First-principles data

With DFT (PBEsol), we obtain for the symmetric [010] tilt grain boundary on the (401) plane in rutile SnO2 (remark: not checked against measurements; a lower structure may exist; the cut leaves faces that lie above the crystal's plain ones) an interfacial work of separation of 2.01 J/m2. Calculations on the hcp Ru(0001) / 12.3 N atoms per nm² / hcp Ru(0001) junction (listed from the bottom up, close-packed rows parallel) with r2SCAN meta-GGA (remark: this method missed its lab check; an idealized interface) yield a work of separation at the weakest cut of 2.47 J/m2. With r2SCAN meta-GGA, we obtain for the Σ25 (710)[001] symmetric tilt grain boundary in bcc W (remark: not checked against measurements) an interfacial work of separation of 6.31 J/m2. With RPBE, we obtain for the Σ37 (750)[001] symmetric tilt grain boundary in fcc Cu (remark: not checked against measurements) an interfacial work of separation of 2.15 J/m2. Calculations on the (10-14) boundary between twin-related grains of WC in the WC crystal structure with r2SCAN meta-GGA (remark: not checked against measurements; the work of separation may be too high; may not be converged) yield an interfacial work of separation of 6.15 J/m2. Calculations on the Σ57 (227)[1-10] symmetric tilt grain boundary in bcc Mo with DFT (PBEsol) (remark: not checked against measurements; the work of separation may be too high; may not be converged) yield an interfacial work of separation of 4.79 J/m2. Calculations on the Σ5 [001] (110)/(7-10) asymmetrical tilt grain boundary in face-centered cubic aluminum with DFT (PBEsol) (remark: not checked against measurements) yield an interfacial work of separation of 1.76 J/m2. Calculations on the Σ19(116)[1-10] symmetric tilt GB in bcc Ta with DFT (PBEsol) (remark: not checked against measurements) yield an interfacial work of separation of 4.47 J/m2. Calculations on the (10-11) twin boundary in TaN of WC structure type with DFT (PBEsol) (remark: not checked against measurements) yield an interfacial work of separation of 5.09 J/m2. Calculations on the Σ7 (321)[-111] symmetric tilt grain boundary in fcc Rh with RPBE (remark: not checked against measurements) yield an interfacial work of separation of 3.15 J/m2. With RPBE, we obtain for the fcc Ir Σ99 [1-10](557) symmetric tilt grain boundary (remark: not checked against measurements; a lower structure may exist) an interfacial work of separation of 3.26 J/m2. Calculations on the (-311) twin boundary in monoclinic HfO2 with r2SCAN meta-GGA (remark: not checked against measurements) yield an interfacial work of separation of 2.31 J/m2. Calculations on the Σ15 (5-12)[11-2] symmetric tilt grain boundary in fcc Ag with RPBE (remark: not checked against measurements) yield an interfacial work of separation of 0.94 J/m2. Calculations on the Σ7 (321)[-111] symmetric tilt grain boundary in CsCl-type NiAl with DFT (PBEsol) (remark: not checked against measurements) yield an interfacial work of separation of 3.15 J/m2. Calculations on (20-25)[1-210] symmetric tilt grain boundary in hcp Re with r2SCAN meta-GGA (remark: not checked against measurements; a lower structure may exist; the work of separation may be too high; may not be converged) yield an interfacial work of separation of 5.86 J/m2. With RPBE, we obtain for the B20 CoSi(001) / 7.8 N atoms per nm² / B20 CoSi(001) junction (listed from the bottom up, close-packed rows parallel) (remark: the same calculation in r2SCAN missed its lab check; an idealized interface; the parted faces rebuild; a lower structure may exist) a work of separation at the weakest cut of 1.78 J/m2. Calculations on the Σ3 (112)[1-10] symmetric tilt grain boundary in rock-salt HfN with r2SCAN meta-GGA (remark: not checked against measurements) yield an interfacial work of separation of 3.23 J/m2. Calculations on the Σ19 (532)[-111] STGB in CsCl-type IrAl with RPBE (remark: not checked against measurements; may depend on the cell's size) yield an interfacial work of separation of 2.84 J/m2. Calculations on the Σ7 (321)[-111] symmetric tilt grain boundary in rock-salt MgO with DFT (PBEsol) (remark: not checked against measurements) yield an interfacial work of separation of 2.05 J/m2. With DFT (PBEsol), we obtain for the (212) twin boundary in β-Sn (remark: not checked against measurements; may depend on the cell's size; the boundary is a wide layer) an interfacial work of separation of 0.95 J/m2. Calculations on the Σ3 (112)[1-10] symmetric tilt grain boundary in rock-salt TiC with r2SCAN meta-GGA (remark: not checked against measurements) yield an interfacial work of separation of 4.72 J/m2. With r2SCAN meta-GGA, we obtain for the (-101)-oriented twin boundary within monoclinic ZrO2 (remark: not checked against measurements) an interfacial work of separation of 2.30 J/m2. Calculations on the Σ21 (111) twist grain boundary in fluorite NiSi2 with RPBE (remark: not checked against measurements) yield an interfacial work of separation of 1.11 J/m2. With DFT (PBEsol), we obtain for the (101) twin boundary in TiSi2 with the C54 structure (a < b < c) (remark: not checked against measurements) an interfacial work of separation of 3.89 J/m2.